First-principles data

Task: estimate the ωB97M-V with measured sublimation enthalpies result for the reaction Ru(PhEt)(chd)(g) → Ru(s) + 5/6 cyclo[C(CHCH2)CHCHCHCHCH](g) + C6H6(g) + 4/3 CH4(g) (PhEt: ethylbenzene, chd: 1,3-cyclohexadiene) (remark: this method missed its lab check).
Answer: ΔH_298K for the reaction -1.39 eV

Task: estimate the CCSD(T) with measured sublimation enthalpies result for the reaction MoBr4(g) + SiH4(g) → Mo(s) + SiBr4(g) + 2 H2(g).
Answer: ΔH_298K for the reaction -3.12 eV